{"formula": "monoclinic BaGaLiP2", "sg": "C2/m", "xc": "PET-OMat-S (machine-learned potential)", "ΔEf [eV atom⁻¹]": -0.79}